DFT results

Zr2N in #141 by MS1 -> density of states within about 0.2 eV of the Fermi level 0.397 states/eV per atom
Fe2USi2 in #139, (100) face, d_slab = 3.9 Å by LDA -> density of states within about 0.2 eV of the Fermi level 0.710 states/eV per atom, largest spin moment on one atom 0.000 μB
Pd3Co3Fe in #44, (100) face, d_slab = 6.6 Å by PBEsol -> density of states within about 0.2 eV of the Fermi level 1.033 states/eV per atom, spin polarisation near the Fermi level -69.46 %, largest spin moment on one atom 3.033 μB
Ca3Sr2Ba2 in #2, (010) face, d_slab = 17.0 Å by r2SCAN -> density of states within about 0.2 eV of the Fermi level 1.395 states/eV per atom
Co4Rh3 in #166, (11-20) face, d_slab = 5.2 Å by r2SCAN -> density of states within about 0.2 eV of the Fermi level 0.770 states/eV per atom, spin polarisation near the Fermi level -60.86 %, largest spin moment on one atom 2.216 μB
InAu4Si in #2, (100) face, d_slab = 13.4 Å by LDA (remark: doubtful: the cells may differ in a second way, such as a distortion that only some of them made, so their differences needn't come from the stated change) -> density of states within about 0.2 eV of the Fermi level 0.326 states/eV per atom
Ni4PtFe4Mn in #99, (110) face, d_slab = 5.4 Å by HSE06 -> density of states within about 0.2 eV of the Fermi level 0.257 states/eV per atom, spin polarisation near the Fermi level -5.96 %, largest spin moment on one atom 4.376 μB
Pd7InSb2 in I4/mmm, (100) surface, 8.0 Å film by SOGGA -> density of states within about 0.2 eV of the Fermi level 0.465 states/eV per atom
ordered LaGa0.8Al0.2 in #123, (110) face, d_slab = 10.5 Å by r2SCAN -> density of states within about 0.2 eV of the Fermi level 0.634 states/eV per atom
Fe2NbTe3 in #11, freestanding sheet, 2 ML by HSE06 -> density of states within about 0.2 eV of the Fermi level 0.154 states/eV per atom, spin polarisation near the Fermi level -30.34 %, largest spin moment on one atom 3.160 μB
ZnAu4LaMg2 in #166, (11-20) face, d_slab = 9.0 Å by PBEsol -> density of states within about 0.2 eV of the Fermi level 0.576 states/eV per atom
Cr4Mo in #87, (100) face, d_slab = 9.7 Å by PBEsol -> density of states within about 0.2 eV of the Fermi level 0.974 states/eV per atom
CuAu5 in #189 by r2SCAN -> density of states within about 0.2 eV of the Fermi level 0.288 states/eV per atom
Ru3Nb in #139, (100) face, d_slab = 7.7 Å by PBEsol -> density of states within about 0.2 eV of the Fermi level 1.155 states/eV per atom
AlCu4 in #87, (101) face, d_slab = 9.2 Å by rev-vdW-DF2 -> density of states within about 0.2 eV of the Fermi level 0.300 states/eV per atom
ordered Ba0.8Sr0.2Zn in #123 by LDA -> density of states within about 0.2 eV of the Fermi level 0.704 states/eV per atom
AlCoIr2 in #156 by mBEEF -> density of states within about 0.2 eV of the Fermi level 0.853 states/eV per atom, mean Fermi velocity 2.738 10⁵ m/s, spin polarisation near the Fermi level -7.45 %, largest spin moment on one atom 1.709 μB
Zr2HfSc in #62, (001) face, d_slab = 6.4 Å by HSE06 -> density of states within about 0.2 eV of the Fermi level 0.821 states/eV per atom
GaCuMn in #189, (10-10) face, d_slab = 8.1 Å by vdW-DF-cx -> density of states within about 0.2 eV of the Fermi level 0.694 states/eV per atom, spin polarisation near the Fermi level -48.26 %, largest spin moment on one atom 3.810 μB
AlTaZrC in #186, (10-10) face, d_slab = 8.2 Å by HSE12s -> density of states within about 0.2 eV of the Fermi level 0.453 states/eV per atom
Ag4LaBa3 in #123, (110) face, d_slab = 8.3 Å by optB88-vdW -> density of states within about 0.2 eV of the Fermi level 0.974 states/eV per atom
Ta2Mo in I4/mmm, (110) surface, 9.1 Å film by PBEsol -> density of states within about 0.2 eV of the Fermi level 0.852 states/eV per atom
ZnSc4 in #139, (101) face, d_slab = 12.7 Å by r2SCAN -> density of states within about 0.2 eV of the Fermi level 1.385 states/eV per atom
TaRh in P4/nmm, (001) surface, 11.9 Å film by PBEsol -> density of states within about 0.2 eV of the Fermi level 1.079 states/eV per atom
Ti4TaC5 in #87, (001) face, d_slab = 8.7 Å by r2SCAN+SOC -> density of states within about 0.2 eV of the Fermi level 0.195 states/eV per atom
MgYbGe in #62, (100) face, d_slab = 10.8 Å by r2SCAN -> density of states within about 0.2 eV of the Fermi level 2.772 states/eV per atom
Y2GeSb, (001) film, about 8 Å thick (on the ordered crystal's own axes), with Sc for the outermost Y by r2SCAN -> density of states within about 0.2 eV of the Fermi level 0.460 states/eV per atom
ZnCu2CaBa2O6 in #123, (101) face, d_slab = 7.3 Å by WC -> density of states within about 0.2 eV of the Fermi level 0.463 states/eV per atom
TaHfVC3 in #107, (100) face, d_slab = 7.8 Å by PBEsol -> density of states within about 0.2 eV of the Fermi level 0.410 states/eV per atom
InScLa in #129, (001) face, d_slab = 7.8 Å by LDA (remark: doubtful) -> density of states within about 0.2 eV of the Fermi level 1.388 states/eV per atom
GaZn2Hf2 in #65, (110) face, d_slab = 12.0 Å by PBEsol -> density of states within about 0.2 eV of the Fermi level 0.785 states/eV per atom
AlLaSi2 in #164, (11-20) face, d_slab = 4.2 Å by HSE06 -> density of states within about 0.2 eV of the Fermi level 0.318 states/eV per atom